First-principles data

When an In atom (bonded to 5 O; to 6 O without the defect; 2.67 Å from the defect) at an O vacancy (charge +2; the missing O was bonded to 3 In and 1 Ga; nearest metals Ga at 2.0 Å, In at 2.3 Å, In at 2.7 Å, In at 2.8 Å and In at 3.1 Å) in amorphous In-Ga oxide (In:Ga = 3:1) is calculated with LAK on r²SCAN geometries (remark: such values missed their lab check, which had only other elements; a learned potential made the glass), the quadrupole coupling C_Q of ¹¹⁵In is 312 MHz. We ran r2SCAN on an In atom (bonded to 6 O; 2.86 Å from the defect) at an O vacancy with one H 2.0 Å away (charge -1; as H on metal; the missing O was bonded to 3 In and 1 Zn; the metals nearest to the vacant site are Zn at 1.5 Å, In at 2.0 Å, In at 2.3 Å, In at 2.8 Å and In at 3.0 Å) in amorphous oxide of In and Zn in the atomic ratio 1:1 (remark: such values missed their lab check, which had only other elements; a learned potential made the glass; it may ionize in a larger cell; metals trap two of the electrons, and in HSE06 such forms are almost never as stable as charge +1) and found that its quadrupole coupling C_Q of ¹¹⁵In is -166 MHz and its field-gradient asymmetry η is 0.76. We ran LAK on r²SCAN geometries on an In atom (bonded to 7 O; 3.98 Å from the defect) at an O vacancy holding one H (charge -1; as H on metal; the missing O was bonded to 2 In and 2 Zn; nearest metals Zn at 1.9 Å, In at 2.2 Å, In at 2.3 Å, Zn at 2.3 Å and Zn at 3.0 Å) in amorphous In-Ga-Zn oxide (In:Ga:Zn = 3:1:1) (remark: such values missed their lab check, which had only other elements; a learned potential made the glass; it may ionize in a larger cell; metals trap two of the electrons, and in HSE06 such forms are almost never as stable as charge +1; the sign means little, as η is near 1) and found that its quadrupole coupling C_Q of ¹¹⁵In is -142 MHz. We ran HSE06 on r²SCAN geometries on an In atom (bonded to 6 O and 1 H; to 6 O without the defect; 2.43 Å from the defect) at an O vacancy holding one H (charge -1; as H on metal; the missing O was bonded to 2 In and 1 Ga; nearest metals In at 1.6 Å, Ga at 1.8 Å, In at 2.2 Å, In at 3.5 Å and In at 3.5 Å) in amorphous oxide of In and Ga in the atomic ratio 2:1 (remark: such values missed their lab check, which had only other elements; a learned potential made the glass; it may ionize in a larger cell; metals trap two of the electrons, and in HSE06 such forms are almost never as stable as charge +1; the sign means little, as η is near 1) and found that its quadrupole coupling C_Q of ¹¹⁵In is -256 MHz. We ran LAK on r²SCAN geometries on an In atom (bonded to 5 O; to 6 O without the defect; 2.60 Å from the defect) at an O vacancy (charge +2; the missing O was bonded to 3 In and 1 Ga; nearest metals In at 2.1 Å, Ga at 2.2 Å, In at 2.3 Å, In at 2.6 Å and Ga at 3.4 Å) in amorphous oxide of In and Ga in the atomic ratio 1:1 (remark: such values missed their lab check, which had only other elements; a learned potential made the glass) and found that its quadrupole coupling C_Q of ¹¹⁵In is 177 MHz. When an In atom (bonded to 5 O; 3.50 Å from the defect) at an O vacancy (charge +2; the missing O was bonded to 1 Ga and 3 Zn; nearest metals Zn at 2.0 Å, Zn at 2.5 Å, Zn at 2.8 Å, Zn at 2.8 Å and Ga at 3.0 Å) in non-crystalline In–Ga–Zn oxide with [In]:[Ga]:[Zn] = 1:3:6 is calculated with r2SCAN (remark: such values missed their lab check, which had only other elements; a learned potential made the glass; includes a lasting rearrangement of the glass; the sign means little, as η is near 1), the quadrupole coupling C_Q of ¹¹⁵In is 250 MHz and the field-gradient asymmetry η is 0.93. When an In atom (bonded to 6 O; 3.91 Å from the defect) at an O vacancy holding one H (charge +1; as H on metal; the missing O was bonded to 5 Zn; nearest metals Zn at 1.9 Å, Zn at 2.0 Å, Zn at 2.1 Å, Zn at 2.4 Å and Zn at 2.5 Å) in amorphous oxide of In and Zn in the atomic ratio 1:2 is calculated with r2SCAN (remark: such values missed their lab check, which had only other elements; a learned potential made the glass; the sign means little, as η is near 1), the quadrupole coupling C_Q of ¹¹⁵In is -135 MHz and the field-gradient asymmetry η is 0.96. When an In atom (bonded to 5 O; 3.90 Å from the defect) at an O vacancy with one H 2.1 Å away (charge -1; as H on metal; the missing O was bonded to 2 In, 1 Ga and 1 Zn; the metals nearest to the vacant site are In at 1.3 Å, In at 2.1 Å, Ga at 2.3 Å, Zn at 2.7 Å and Ga at 3.4 Å) in amorphous InGaZnO4 (cooled at 3 K/ps) is calculated with HSE06 on r²SCAN geometries (remark: such values missed their lab check, which had only other elements; a learned potential made the glass; metals trap two of the electrons, and in HSE06 such forms are almost never as stable as charge +1), the quadrupole coupling C_Q of ¹¹⁵In is -257 MHz. When an In atom (bonded to 5 O; 2.94 Å from the defect) at an O vacancy (charge 0; the missing O was bonded to 2 In and 2 Zn; nearest metals Zn at 1.7 Å, In at 1.9 Å, In at 2.3 Å, Zn at 2.3 Å and Zn at 2.9 Å) in amorphous oxide of In and Zn in the atomic ratio 1:5 is calculated with HSE06 on r²SCAN geometries (remark: such values missed their lab check, which had only other elements; a learned potential made the glass; it may ionize in a larger cell), the quadrupole coupling C_Q of ¹¹⁵In is 306 MHz. When an In atom (bonded to 6 O; 3.44 Å from the defect) at interstitial H (charge -1; as H on metal; nearest metals In at 1.9 Å, In at 2.0 Å, Zn at 2.7 Å, In at 3.2 Å and In at 3.4 Å) in amorphous In-Zn oxide (In:Zn = 5:1) is calculated with LAK on r²SCAN geometries (remark: such values missed their lab check, which had only other elements; a learned potential made the glass; usually not the lowest form at this charge), the quadrupole coupling C_Q of ¹¹⁵In is 163 MHz. When an In atom (bonded to 5 O and 1 H; to 6 O without the defect; 2.26 Å from the defect) at an O vacancy holding one H (charge -1; as H on metal; the missing O was bonded to 3 In and 1 Zn; nearest metals In at 1.8 Å, In at 2.3 Å, Zn at 2.7 Å, In at 3.7 Å and In at 3.8 Å) in amorphous oxide of In and Zn in the atomic ratio 2:1 is calculated with HSE06 on r²SCAN geometries (remark: such values missed their lab check, which had only other elements; a learned potential made the glass; it may ionize in a larger cell; metals trap two of the electrons, and in HSE06 such forms are almost never as stable as charge +1), the quadrupole coupling C_Q of ¹¹⁵In is 251 MHz. We ran r2SCAN on an In atom (bonded to 6 O at 2.03 to 2.52 Å) in amorphous In-Ga oxide (In:Ga = 1:2) (defect-free, quenched sample 7) (remark: such values missed their lab check, which had only other elements; a learned potential made the glass) and found that its quadrupole coupling C_Q of ¹¹⁵In is -300 MHz and its field-gradient asymmetry η is 0.44.